Relaxed structures from a DFT study of C on As's site at the Al core of the 30° Shockley partial in AlAs (F-43m)

They can include metastable forms and reference structures, such as a clean host or a free molecule. Learned potentials proposed many of the starting structures, and made any amorphous part.

The defect in the dipole's cell (Al288As287C, charge -1), relaxed in r2SCAN:
576
Lattice="21.4726 -19.6914 0.9582 20.3661 19.6914 -0.876 0 0 16.0645" pbc="T T T"
As 12.515 9.425 -0.378
Al 14.846 10.246 -0.256
Al 28.784 10.268 -0.309
As 17.212 6.144 -0.206
As 24.195 6.142 -0.17
Al 19.535 6.956 -0.172
Al 26.502 6.971 -0.227
As 19.518 9.416 -0.188
As 26.477 9.425 -0.231
Al 21.84 10.236 -0.181
As 14.874 12.716 -0.231
Al 17.213 13.514 -0.157
Al 24.172 13.522 -0.175
As 21.953 2.861 -0.088
Al 17.267 3.682 -0.137
Al 24.257 3.686 -0.112
As 21.851 12.695 -0.147
As 17.272 15.968 -0.072
As 24.216 15.979 -0.098
Al 15.086 0.404 0.035
Al 22.091 0.405 0.038
Al 19.608 16.797 -0.044
As 12.784 -0.419 0.099
Al 26.928 -2.868 0.236
Al 12.938 -2.867 0.263
As 29.379 -6.918 0.384
As 31.792 -3.497 0.383
Al 10.697 -6.107 0.468
Al 31.711 -6.013 0.476
As 10.636 -3.65 0.475
As 8.406 -6.98 0.6
Al 6.175 -2.879 0.72
Al 34.132 -2.409 0.854
As 6.351 -0.42 0.857
Al 4.055 0.413 0.943
C 34.33 -0.387 1.129
As 41.242 -0.432 1.07
Al 38.95 0.39 1.111
As 4.251 2.876 1.199
Al 6.612 3.675 1.27
Al 34.606 3.791 1.434
As 6.66 6.147 1.367
Al 32.625 0.481 1.458
As 34.596 6.221 1.493
Al 9.007 6.931 1.544
As 32.333 2.902 1.61
Al 11.349 10.275 1.604
As 11.402 2.794 1.663
As 13.697 6.126 1.707
Al 29.968 7.004 1.657
As 29.949 9.448 1.677
Al 13.726 3.651 1.783
Al 27.71 3.706 1.82
As 20.709 6.139 1.843
As 27.668 6.158 1.775
Al 16.023 6.954 1.787
Al 23.023 6.959 1.835
As 16.017 9.422 1.763
As 22.999 9.414 1.824
Al 18.348 10.231 1.818
Al 25.313 10.238 1.786
As 25.313 12.69 1.823
As 18.458 2.865 1.889
As 25.424 2.86 1.902
Al 20.771 3.681 1.904
As 18.369 12.692 1.851
Al 20.696 13.514 1.871
Al 23.079 16.812 1.932
As 16.302 -0.415 2.043
As 30.383 -0.379 2.032
Al 18.6 0.408 2.026
Al 25.596 0.407 2.028
As 20.751 15.973 1.954
As 23.29 -0.419 2.05
Al 11.591 0.35 2.13
As 18.762 -16.836 2.194
Al 21.076 -15.992 2.161
As 21.146 -13.53 2.24
Al 21.147 -6.147 2.247
As 21.094 -3.688 2.177
Al 16.418 -2.87 2.187
Al 23.409 -2.875 2.187
Al 16.546 -12.683 2.292
Al 23.473 -12.708 2.252
As 16.541 -10.233 2.32
As 23.5 -10.243 2.279
Al 18.854 -9.418 2.278
Al 25.831 -9.431 2.324
As 18.833 -6.962 2.259
As 25.832 -6.962 2.297
Al 14.177 -6.149 2.327
As 14.12 -3.699 2.264
As 28.138 -3.671 2.278
Al 30.473 -2.845 2.316
Al 11.893 -9.417 2.433
As 11.868 -6.968 2.445
Al 28.164 -6.142 2.365
As 30.501 -10.272 2.464
As 32.841 -6.926 2.511
Al 7.258 -6.171 2.632
Al 9.563 -2.848 2.595
Al 35.167 -6.095 2.695
As 7.272 -3.731 2.712
As 35.214 -3.609 2.771
Al 35.344 0.294 2.788
Al 37.587 -2.883 2.896
As 2.862 -0.413 2.942
Al 7.486 0.401 2.926
Al 0.562 0.412 3.005
As 37.688 -0.422 3.058
As 9.645 -0.527 3.237
As 7.766 2.854 3.294
As 35.654 2.778 3.37
Al 33.444 7.003 3.518
Al 10.152 3.574 3.6
Al 31.131 3.734 3.618
As 10.172 6.073 3.585
As 31.135 6.178 3.638
As 12.51 9.421 3.636
Al 12.5 6.934 3.689
Al 28.784 10.247 3.7
As 14.952 2.846 3.822
As 28.866 2.881 3.833
As 17.21 6.141 3.809
As 24.191 6.139 3.842
Al 19.534 6.954 3.845
Al 26.497 6.968 3.786
As 19.514 9.412 3.829
As 26.474 9.418 3.784
Al 21.836 10.232 3.837
Al 14.836 10.258 3.75
As 14.852 12.74 3.763
Al 24.165 13.516 3.845
As 21.95 2.859 3.921
Al 17.267 3.68 3.878
Al 24.251 3.684 3.898
As 21.846 12.69 3.871
Al 17.199 13.518 3.854
As 17.258 15.979 3.944
As 24.202 15.974 3.926
As 19.798 -0.416 4.038
Al 22.097 0.403 4.033
Al 29.073 0.443 3.982
Al 19.592 16.809 3.967
As 12.896 -0.443 4.134
As 26.782 -0.422 4.051
Al 15.168 0.391 4.067
As 22.22 -16.817 4.162
Al 17.586 -16.019 4.197
Al 24.56 -15.996 4.173
As 17.607 -3.695 4.192
As 24.598 -3.694 4.215
Al 19.911 -2.872 4.17
As 17.665 -13.549 4.283
As 24.628 -13.53 4.26
Al 19.984 -12.715 4.253
Al 26.967 -12.723 4.328
As 20.006 -10.251 4.282
As 26.996 -10.252 4.347
Al 15.377 -9.427 4.336
Al 22.329 -9.431 4.283
As 15.353 -6.977 4.319
As 22.318 -6.968 4.262
Al 17.661 -6.15 4.264
Al 24.644 -6.157 4.29
Al 12.98 -2.893 4.295
Al 26.923 -2.88 4.253
As 13.064 -10.249 4.415
As 29.341 -6.96 4.404
As 31.689 -3.622 4.408
Al 29.331 -9.441 4.452
Al 10.735 -6.21 4.506
Al 31.67 -6.111 4.499
As 10.711 -3.781 4.542
As 8.413 -7.004 4.616
Al 6.154 -2.878 4.745
Al 34.049 -2.873 4.809
As 6.267 -0.414 4.912
As 34.3 -0.404 5.018
Al 3.991 0.417 4.991
As 41.166 -0.413 5.056
Al 38.854 0.42 5.101
As 4.234 2.876 5.228
Al 6.595 3.675 5.295
Al 34.606 3.723 5.409
As 6.651 6.143 5.392
As 34.595 6.171 5.499
Al 32.251 0.64 5.624
Al 9.001 6.92 5.562
Al 11.343 10.253 5.626
As 11.385 2.759 5.673
As 32.269 3.021 5.662
As 13.688 6.108 5.72
Al 29.962 6.987 5.664
As 29.951 9.428 5.684
Al 13.723 3.628 5.794
Al 27.696 3.702 5.842
As 27.662 6.15 5.786
Al 16.016 6.948 5.799
As 16.007 9.42 5.77
As 22.995 9.407 5.841
Al 18.34 10.228 5.831
Al 25.309 10.225 5.803
As 25.302 12.674 5.839
As 18.469 2.866 5.902
As 25.411 2.856 5.911
Al 20.779 3.681 5.92
As 20.711 6.137 5.859
Al 23.025 6.953 5.852
As 18.357 12.69 5.861
Al 20.684 13.512 5.883
Al 23.054 16.809 5.948
Al 18.654 0.411 6.044
Al 25.56 0.403 6.032
As 20.73 15.973 5.964
As 16.379 -0.427 6.061
As 23.264 -0.425 6.055
As 30.172 -0.43 6.072
Al 11.599 0.312 6.105
As 18.725 -16.818 6.202
Al 21.057 -15.994 6.174
As 21.087 -3.694 6.191
Al 16.456 -2.883 6.203
Al 23.401 -2.881 6.201
As 21.135 -13.531 6.255
Al 16.537 -12.697 6.303
Al 23.464 -12.713 6.268
As 16.535 -10.244 6.335
As 23.49 -10.249 6.296
Al 18.849 -9.425 6.292
Al 25.822 -9.441 6.347
As 18.828 -6.968 6.274
As 25.817 -6.974 6.318
Al 14.202 -6.18 6.343
Al 21.143 -6.152 6.262
As 14.169 -3.731 6.278
As 28.112 -3.689 6.305
Al 28.146 -6.16 6.391
Al 30.45 -2.888 6.37
As 30.494 -10.287 6.484
Al 11.913 -9.485 6.451
As 11.915 -7.059 6.462
As 32.834 -6.955 6.54
Al 7.249 -6.206 6.642
Al 9.564 -3.027 6.605
Al 35.171 -6.148 6.741
As 7.241 -3.766 6.728
As 35.206 -3.675 6.841
Al 37.567 -2.887 6.915
As 2.787 -0.416 6.96
Al 0.501 0.418 7.004
Al 7.341 0.402 6.992
As 37.704 -0.422 7.112
As 9.533 -0.628 7.221
Al 35.422 0.448 7.192
As 7.769 2.835 7.314
As 35.645 2.893 7.443
Al 33.447 6.973 7.542
Al 10.167 3.567 7.62
As 10.171 6.063 7.601
Al 31.087 3.786 7.703
As 31.115 6.217 7.667
Al 12.5 6.926 7.704
As 12.508 9.409 7.657
Al 28.783 10.231 7.71
As 14.965 2.85 7.832
As 17.211 6.148 7.823
Al 26.501 6.957 7.808
As 19.511 9.414 7.844
As 26.474 9.407 7.799
Al 14.84 10.235 7.774
As 14.861 12.705 7.797
As 21.955 2.856 7.941
As 28.836 2.883 7.851
Al 17.279 3.685 7.889
Al 24.257 3.679 7.923
As 24.194 6.133 7.859
Al 19.536 6.955 7.86
Al 21.834 10.231 7.852
As 21.836 12.689 7.885
Al 17.199 13.51 7.872
Al 24.156 13.51 7.859
As 24.179 15.966 7.937
Al 15.216 0.398 8.043
Al 28.955 0.441 8.03
As 17.248 15.972 7.957
Al 19.583 16.804 7.985
As 12.963 -0.465 8.063
As 19.809 -0.417 8.072
As 26.688 -0.429 8.067
Al 22.105 0.401 8.061
As 22.199 -16.814 8.176
Al 17.6 -15.987 8.232
Al 24.542 -15.991 8.195
As 17.619 -3.699 8.221
As 24.578 -3.701 8.234
Al 19.92 -2.874 8.193
As 17.664 -13.526 8.306
As 24.619 -13.529 8.278
Al 19.984 -12.707 8.272
As 20.001 -10.246 8.301
Al 22.323 -9.431 8.301
As 15.362 -6.986 8.348
As 22.308 -6.97 8.281
Al 17.667 -6.155 8.287
Al 24.632 -6.162 8.311
Al 13.016 -2.92 8.288
Al 26.897 -2.882 8.279
Al 26.963 -12.733 8.355
As 13.074 -10.277 8.447
As 26.992 -10.26 8.369
Al 15.379 -9.437 8.358
As 29.337 -6.966 8.424
As 31.689 -3.62 8.442
Al 29.328 -9.447 8.471
Al 10.76 -6.309 8.491
Al 31.667 -6.111 8.522
As 10.783 -3.904 8.498
As 8.414 -7.021 8.625
Al 6.125 -2.887 8.76
Al 34.043 -2.822 8.859
As 6.162 -0.424 8.962
Al 3.908 0.426 9.009
As 41.183 -0.422 9.083
Al 38.897 0.417 9.136
As 34.196 -0.367 9.198
As 4.224 2.877 9.244
Al 6.605 3.643 9.329
As 6.653 6.119 9.415
Al 34.54 3.75 9.5
As 34.59 6.192 9.546
Al 9 6.913 9.581
Al 11.343 10.255 9.644
As 11.44 2.8 9.686
As 32.232 3.015 9.669
As 13.704 6.134 9.737
Al 29.955 7.017 9.696
As 29.948 9.451 9.707
As 9.597 -0.634 9.805
Al 13.759 3.665 9.807
As 27.665 6.148 9.811
Al 16.03 6.961 9.82
As 16.013 9.429 9.8
Al 18.345 10.233 9.85
Al 25.315 10.229 9.817
As 25.31 12.68 9.848
As 18.469 2.866 9.919
As 25.417 2.858 9.941
Al 20.781 3.679 9.939
Al 27.71 3.695 9.886
As 20.714 6.137 9.874
Al 23.029 6.953 9.869
As 22.999 9.409 9.854
As 18.357 12.694 9.883
Al 20.683 13.513 9.902
As 30.079 -0.437 10.009
Al 11.801 0.368 10.036
As 20.722 15.972 9.983
Al 23.045 16.806 9.965
As 16.354 -0.419 10.085
As 23.255 -0.425 10.095
Al 18.64 0.411 10.068
Al 25.548 0.403 10.079
As 18.728 -16.817 10.225
Al 21.053 -15.989 10.195
As 21.085 -3.693 10.219
Al 16.454 -2.876 10.223
Al 23.398 -2.881 10.227
As 21.133 -13.528 10.273
Al 16.534 -12.69 10.335
Al 23.461 -12.71 10.288
As 23.487 -10.248 10.314
Al 18.849 -9.422 10.316
As 18.827 -6.966 10.302
As 25.81 -6.978 10.334
Al 21.142 -6.151 10.285
As 14.168 -3.721 10.302
As 28.093 -3.7 10.32
Al 32.217 0.662 10.333
As 16.535 -10.238 10.364
Al 25.818 -9.442 10.365
Al 14.2 -6.174 10.362
Al 28.137 -6.163 10.409
Al 30.412 -2.85 10.375
As 30.494 -10.291 10.5
Al 11.918 -9.484 10.48
As 11.915 -7.054 10.496
Al 9.597 -3.023 10.451
As 32.837 -6.953 10.558
Al 7.259 -6.194 10.652
As 7.267 -3.748 10.723
Al 35.177 -6.151 10.762
As 35.222 -3.685 10.855
Al 37.581 -2.888 10.94
Al 7.541 0.333 10.924
As 2.75 -0.42 10.989
Al 0.474 0.42 11.047
As 37.776 -0.432 11.141
Al 35.486 0.377 11.265
As 7.828 2.787 11.323
As 35.652 2.852 11.467
Al 10.198 3.572 11.642
As 10.182 6.069 11.615
Al 33.443 7.003 11.582
Al 31.14 3.837 11.711
As 31.11 6.263 11.698
Al 12.508 6.94 11.723
As 12.513 9.424 11.676
Al 28.787 10.25 11.736
As 17.217 6.146 11.84
Al 26.504 6.966 11.826
As 26.477 9.418 11.817
Al 14.841 10.258 11.8
As 14.857 12.734 11.837
As 14.962 2.86 11.852
As 28.891 2.867 11.874
Al 17.278 3.684 11.907
Al 24.258 3.681 11.945
As 24.196 6.137 11.879
Al 19.54 6.955 11.876
As 19.518 9.414 11.859
Al 21.839 10.232 11.866
As 21.846 12.69 11.897
Al 17.2 13.518 11.896
Al 24.165 13.516 11.87
As 24.2 15.971 11.94
As 21.953 2.859 11.963
As 17.256 15.977 11.987
Al 19.589 16.808 12.012
As 12.881 -0.436 12.113
As 19.793 -0.412 12.103
As 26.705 -0.424 12.109
Al 15.157 0.404 12.062
Al 22.096 0.404 12.096
Al 28.997 0.396 12.051
As 22.197 -16.812 12.195
Al 24.541 -15.989 12.213
As 17.607 -3.689 12.247
Al 19.911 -2.869 12.216
Al 17.591 -15.997 12.257
As 17.669 -13.534 12.327
As 24.621 -13.525 12.295
Al 19.985 -12.709 12.292
As 20.005 -10.247 12.32
Al 22.326 -9.43 12.321
As 22.313 -6.969 12.301
Al 24.636 -6.158 12.329
Al 17.661 -6.145 12.31
As 24.583 -3.699 12.255
Al 12.983 -2.892 12.291
Al 26.903 -2.875 12.299
Al 26.966 -12.731 12.369
As 26.997 -10.257 12.382
Al 15.378 -9.419 12.383
As 15.354 -6.967 12.376
As 29.347 -6.955 12.436
As 31.703 -3.587 12.438
As 13.071 -10.245 12.49
Al 29.333 -9.437 12.485
Al 10.738 -6.207 12.49
Al 31.673 -6.079 12.53
As 10.719 -3.777 12.48
As 8.416 -7 12.642
Al 6.149 -2.872 12.765
Al 34.082 -2.834 12.883
As 6.229 -0.411 12.891
Al 32.3 0.657 12.936
Al 3.962 0.42 12.976
As 41.174 -0.418 13.142
Al 38.869 0.408 13.21
As 4.245 2.875 13.245
Al 6.629 3.633 13.325
As 34.42 -0.436 13.352
As 6.665 6.117 13.416
Al 34.581 3.727 13.523
As 34.606 6.179 13.561
Al 9.008 6.923 13.592
As 11.435 2.807 13.713
As 32.283 2.995 13.677
Al 29.961 7.021 13.73
As 29.947 9.463 13.738
Al 11.348 10.278 13.66
As 9.456 -0.555 13.773
Al 13.747 3.667 13.828
As 13.706 6.137 13.754
As 27.67 6.154 13.829
Al 16.031 6.96 13.834
As 16.021 9.427 13.811
Al 25.315 10.236 13.834
As 18.461 2.867 13.939
Al 27.726 3.697 13.871
As 20.711 6.138 13.893
Al 23.027 6.957 13.884
As 23 9.413 13.872
Al 18.352 10.234 13.865
As 18.371 12.693 13.896
As 25.31 12.687 13.864
Al 20.697 13.515 13.916
As 30.3 -0.353 14.045
As 25.431 2.862 13.959
Al 20.775 3.68 13.957
As 20.751 15.973 13.995
Al 23.079 16.81 13.976
As 16.297 -0.409 14.112
As 23.276 -0.419 14.122
Al 11.635 0.354 14.086
Al 18.599 0.41 14.089
Al 25.579 0.407 14.111
As 18.728 -16.823 14.25
Al 21.053 -15.992 14.217
As 21.088 -3.689 14.235
Al 16.422 -2.864 14.243
Al 23.402 -2.876 14.244
As 21.138 -13.53 14.292
Al 23.466 -12.707 14.306
As 23.498 -10.243 14.33
Al 18.852 -9.419 14.333
As 18.83 -6.963 14.317
As 25.831 -6.961 14.348
Al 21.144 -6.147 14.301
As 14.125 -3.689 14.324
As 28.14 -3.666 14.329
Al 16.541 -12.689 14.352
As 16.54 -10.236 14.379
Al 25.829 -9.428 14.377
Al 14.177 -6.141 14.382
Al 28.161 -6.133 14.421
Al 30.47 -2.792 14.39
As 30.502 -10.278 14.514
Al 11.894 -9.41 14.499
As 11.871 -6.963 14.519
Al 9.546 -2.857 14.468
As 32.844 -6.923 14.57
Al 7.256 -6.177 14.667
As 7.266 -3.74 14.735
Al 35.172 -6.093 14.807
As 35.206 -3.616 14.943
Al 7.542 0.371 14.901
Al 37.577 -2.872 14.962
As 2.847 -0.417 14.999
Al 0.556 0.414 15.057
As 37.696 -0.416 15.216
As 7.807 2.82 15.348
As 35.652 2.805 15.51
Al 35.337 0.298 15.574
As 10.18 6.081 15.632
Al 33.441 7.017 15.568
Al 10.18 3.586 15.651
Al 31.152 3.75 15.7
As 31.135 6.197 15.71
Al 12.507 6.94 15.738
As 14.948 2.86 15.873
As 28.884 2.89 15.891
Al 29.122 0.449 16.04
As 19.787 -0.413 16.106
As 26.814 -0.409 16.122
As 22.222 -16.814 16.205
Al 24.563 -15.991 16.218
Al 19.905 -2.869 16.227
Al 17.588 -16.021 16.284
As 17.669 -13.549 16.342
As 24.635 -13.524 16.308
Al 19.985 -12.714 16.308
As 20.01 -10.25 16.334
Al 22.331 -9.428 16.334
As 22.322 -6.965 16.313
Al 24.646 -6.151 16.34
Al 17.657 -6.143 16.319
As 17.598 -3.687 16.253
As 24.603 -3.687 16.266
Al 26.978 -12.719 16.371
As 27.012 -10.241 16.392
Al 15.375 -9.414 16.39
As 15.347 -6.962 16.38
As 13.061 -10.229 16.481
Al 29.348 -9.411 16.497
